Simulation summary

| Crystal | Symmetry | Theory | Result |
|---|---|---|---|
| AlCuBa | Pnma | r2SCAN meta-GGA | states at the Fermi level 0.18 per eV per atom |
| CaFe3Ti4O12 | Im-3 | r2SCAN+U | bulk modulus 217 GPa |
| In3Nb4Y2C3 | C2/c | r2SCAN meta-GGA | states at the Fermi level per eV per atom of its element (Y 4d) 0.58; states at the Fermi level per eV per atom of its element (Nb 4d) 0.74; states at the Fermi level per eV per atom of its element (In 5s) 0.042; states at the Fermi level per eV per atom of its element (In 5p) 0.20; states at the Fermi level per eV per atom of its element (C 2p) 0.080 |
| ordered Rb0.25K0.25Na0.5Br | P2/m | r2SCAN+rVV10 shifted to the HSE06 gap | onset of direct absorption at 1 per μm 5.45 eV; calculated onset above band gap 0.02 eV; onset of direct absorption at 10 per μm 6.21 eV; direct absorption at 589 nm 0.00 per μm; efficiency of an ideal solar cell 0.5 μm thick by direct absorption 0.0 % |
| Mo2NCl8 | P2/c | HSE06 hybrid DFT | sizes of the largest moments within atomic spheres (Mo) 0.58 μB |
| Ca3SeS2 | Immm | r2SCAN meta-GGA | mean electron mass 0.42 m_e |
| Pd14TaZr | P4/mmm | r2SCAN meta-GGA | interband ε2 (3 eV) 18; interband ε2 (5 eV) 6.3 |
| C6H16Cl2N2O3 | P21 | r2SCAN with spin–orbit coupling | valence spin splitting 4 meV; conduction spin splitting 0.00 meV |